CrB-type NiB, Al<sub>Ni</sub> center, 1 in every 12 substituted | DFT-HSE06 (remark: doubtful: it includes the strain energy of another functional's geometry) | substitutional energy: 1.30 eV